Calculated properties

1. trigonal TaWMo₂N₄ (space group P3m1), -1% uniaxial strain along [0001]: GGA-PBEsol lattice constant a 2.857 Å, c 22.64 Å, volumetric mass density 12.71 g/cc, mean distance to the closest neighbouring atom 2.166 Å, shortest Mo–X distance (X in the first shell) 2.149 Å, maximum distance from Mo to its first-shell neighbors 2.181 Å
2. rhombohedral TaNbC₂ (space group R3̄m), -2.25% uniaxial strain along [1-100]: GGA-PBEsol lattice constant a 3.094 Å, c 15.52 Å, volumetric mass density 11.38 g/cc, mean distance to the closest neighbouring atom 2.198 Å, shortest Nb–X distance (X in the first shell) 2.211 Å, maximum distance from Nb to its first-shell neighbors 2.230 Å